Compound, Symmetry, Functional, r2SCAN electron mean free path at 300 K [nm]
TbCoIn5, P4/mmm, "phonons alone in r2SCAN, at 300 K", 15.1
Mo2Tc, P-3m1, "phonons alone in r2SCAN, at 300 K", 2.2
TiVOs6B16, R3m, "phonons alone in r2SCAN, at 300 K", 5.4
Cu3Ti-type Cu3Sn, -, "phonons alone in r2SCAN, at 300 K", 16.5
SmPd5Au4, Cmmm, "phonons alone in r2SCAN, at 300 K", 24.1
MgCuGe, F-43m, "phonons alone in r2SCAN, at 300 K", 13.2
HfTiBe2Si2, P-3m1, "phonons alone in r2SCAN, at 300 K", 21.6
Ti2CN, I41/amd, "phonons alone in r2SCAN, at 300 K", 7.3
ZrNb2C3, I4/mmm, "phonons alone in r2SCAN, at 300 K", 3.3
GaHf4Ge3Te4, P-42m, "phonons alone in r2SCAN, at 300 K", 14.8
InNbS2, P-6m2, "phonons alone in r2SCAN, at 300 K", 5.4
Ti6Si2P, P-62m, "phonons alone in r2SCAN, at 300 K", 10.2
ScNiAl2, Cmcm, "phonons alone in r2SCAN, at 300 K", 10.1
Li2PdAu, Fm-3m, "phonons alone in r2SCAN, at 300 K", 26.9
ScNiGa2, Cmcm, "phonons alone in r2SCAN, at 300 K", 8.5
dicalcium nitride, R-3m, "phonons alone in r2SCAN, at 300 K", 34.1
LiPd2Ga, P4/mmm, "phonons alone in r2SCAN, at 300 K", 23.8
Mg2Ni9Ga8, P6/mmm, "phonons alone in r2SCAN, at 300 K", 20.0
ZrNbCN, P4/nmm, "phonons alone in r2SCAN, at 300 K", 2.6
Ni3CuBe4, Im-3m, "phonons alone in r2SCAN, at 300 K", 12.7
YNiZnSi2, I-4m2, "phonons alone in r2SCAN, at 300 K", 16.6
SmNi2B2C, I4/mmm, "phonons alone in r2SCAN, at 300 K", 6.1
TiNbBi2, P4mm, "phonons alone in r2SCAN, at 300 K", 16.3
Sc2Nb2SnC3, P63/mmc, "phonons alone in r2SCAN, at 300 K", 8.5